First-principles data

When a 2D sheet of GeSbTe₃ is calculated with AM05, the DOS within ~0.4 eV of EF is 0.545 states/eV per atom.